Task: estimate the RPBE ΔSCF on r²SCAN+rVV10 geometries result for a surface Ir atom (bonded to 9 Ir, and to C of the adsorbate; 0.1 Å above the adsorbate-free surface's top heavy atom; one of 3 alike) beside intact adsorbed Pt(MeCp)Me3 on adsorbate-free Ir(111) (coverage = 0.98/nm2) (remark: its lab check passed, but had no case like this).
Answer: core-level Ir 4f7/2 binding energy (from the Fermi level, calibrated to one measured line) 60.50 eV and core-level Ir 4f7/2 binding-energy shift (relative to the substrate's own line) -0.31 eV